According to r2SCAN-D4//ωB97X-D3(BJ), the gas-phase DEA reaction GaH2F + e⁻ → GaH2 + F⁻ (remark: not checked against measurements) has a thermochemical threshold energy at 0 K of 2.33 eV. According to PBE0-D3(BJ)//ωB97X-D3(BJ), the gas-phase dissociative electron attachment e⁻ + PdCp(allyl) → Pd(allyl)⁻ (rearranged) + Cp (remark: not checked against measurements) has a thermochemical threshold energy at 0 K of 2.20 eV. According to ωB97M-V//ωB97X-D3(BJ), the SnH(NH2)⁺ + H + 2e⁻ channel in electron ionization of gaseous SnH2(NH2) (remark: not checked against measurements) has a thermochemical threshold energy at 0 K of 9.98 eV. At the PBE0-D3(BJ)//ωB97X-D3(BJ) level, the dissociative ionization channel e⁻ + CF3CH2OH → CF3CH2⁺ + OH + 2e⁻ (gas phase, rearranged cation) (parent molecule: 2,2,2-trifluoroethanol) shows a thermochemical threshold energy at 0 K of 12.86 eV. According to PBE0-D3(BJ)//ωB97X-D3(BJ), the GeF(OH)2⁺ + F + 2e⁻ channel in electron ionization of gaseous GeF2(OH)2 (remark: not checked against measurements) has a thermochemical threshold energy at 0 K of 13.67 eV. According to r2SCAN-D4//ωB97X-D3(BJ), the gas-phase dissociative ionization e⁻ + GaMe(O2CH) → Ga(O2CH)⁺ + CH3 + 2 e⁻ (remark: not checked against measurements) has a thermochemical threshold energy at 0 K of 10.26 eV. According to B2GP-PLYP-D3(BJ)//ωB97X-D3(BJ), the gas-phase dissociative electron attachment e⁻ + GaMe3(PH3) → GaMe2(PH3) + CH3⁻ (remark: not checked against measurements) has a thermochemical threshold energy at 0 K of 3.25 eV. At the PBE0-D3(BJ)//ωB97X-D3(BJ) level, the gas-phase dissociative electron attachment e⁻ + SiMe(NC4H8) → Si(NC4H8)⁻ + CH3 (ligand: pyrrolidino) (remark: not checked against measurements; a ground state's spin is unsure) shows a thermochemical threshold energy at 0 K of 2.73 eV. At the B2GP-PLYP-D3(BJ)//ωB97X-D3(BJ) level, dissociative attachment (e + PdCl → Pd⁻ + Cl, gas phase) (remark: not checked against measurements) shows a thermochemical threshold energy at 0 K of 2.31 eV. At the ωB97M-V//ωB97X-D3(BJ) level, the gas-phase dissociative electron attachment e⁻ + GaH2Me → GaH2 + CH3⁻ (remark: not checked against measurements) shows a thermochemical threshold energy at 0 K of 3.17 eV. At the B2GP-PLYP-D3(BJ)//ωB97X-D3(BJ) level, the gas-phase dissociative electron attachment e⁻ + La(SMe)3 → La(SMe)2⁻ (rearranged) + SMe (remark: not checked against measurements) shows a thermochemical threshold energy at 0 K of 2.91 eV. According to ωB97M-V//ωB97X-D3(BJ), the gas-phase ion-pair formation e⁻ + InMe2Cl → InMe2⁺ + Cl⁻ + e⁻ (remark: not checked against measurements) has a thermochemical threshold energy at 0 K of 6.59 eV. At the ωB97M-V//ωB97X-D3(BJ) level, F⁻ formation from gaseous AsOF3 by electron-induced ion-pair dissociation, leaving AsOF2⁺ (remark: not checked against measurements) shows a thermochemical threshold energy at 0 K of 11.95 eV. At the ωB97M-V//ωB97X-D3(BJ) level, the gas-phase DEA reaction IrCl2Br2 + e⁻ → IrClBr2 + Cl⁻ (remark: not checked against measurements; a ground state's spin is unsure) shows a thermochemical threshold energy at 0 K of -1.40 eV. According to PBE0-D3(BJ)//ωB97X-D3(BJ), the gas-phase dissociative ionization e⁻ + TeH(NMe2) → Te(NMe2) + H⁺ + 2 e⁻ (remark: not checked against measurements) has a thermochemical threshold energy at 0 K of 16.05 eV. According to r2SCAN-D4//ωB97X-D3(BJ), the gas-phase electron-impact dissociative ionization FeCl(CO)3 + e⁻ → CO⁺ + FeCl(CO)2 + 2e⁻ (remark: not checked against measurements; a ground state's spin is unsure) has a thermochemical threshold energy at 0 K of 15.09 eV.